Simulation summary

1,3-CHD/Rh(100) (1.16 nm² cell, chd: 1,3-cyclohexadiene) was studied in r2SCAN+rVV10//rev-vdW-DF2 (remark: not checked against measurements; at best metastable in rev-vdW-DF2; a forced packing, past saturation), where its integral adsorption energy per adsorbate at 5.2 nm⁻² (negative if bound) equals -0.60 eV.
a CO adlayer on the Al/Cu-terminated (101) surface of θ-CuAl2 (slab area 1.41 × 10⁻¹⁴ cm² per cell) was studied in RPBE//rev-vdW-DF2 (remark: not checked against measurements), where its integral adsorption energy per adsorbate at 0.7 nm⁻² (negative if bound) equals -0.06 eV and its integral adsorption energy per adsorbate at 4.3 nm⁻² (negative if bound) equals -0.29 eV.
an adlayer of NH3 on Al/Cu-terminated η2-CuAl(001) (axes b < c < a) (1.23 nm² cell) was studied in rev-vdW-DF2 (remark: not checked against measurements), where its integral adsorption energy per adsorbate at 0.8 nm⁻² (negative if bound) equals -1.14 eV, its integral adsorption energy per adsorbate at 4.1 nm⁻² (negative if bound) equals -0.92 eV, its integral adsorption energy per adsorbate at 5.7 nm⁻² (negative if bound) equals -0.76 eV and its integral adsorption energy per adsorbate at 6.5 nm⁻² (negative if bound) equals -0.67 eV.
Within RPBE//rev-vdW-DF2, an AlF overlayer on Al-terminated D023-ZrAl3(110) (slab area 1.47 × 10⁻¹⁴ cm² per cell) (remark: not checked against measurements) is found to have an integral adsorption energy per adsorbate at 0.7 nm⁻² (negative if bound) of -1.47 eV, an integral adsorption energy per adsorbate at 10.2 nm⁻² (negative if bound) of -1.59 eV, an integral adsorption energy per adsorbate at 12.2 nm⁻² (negative if bound) of -1.47 eV, an integral adsorption energy per adsorbate at 12.9 nm⁻² (negative if bound) of -1.44 eV and an integral adsorption energy per adsorbate at 13.6 nm⁻² (negative if bound) of -1.40 eV.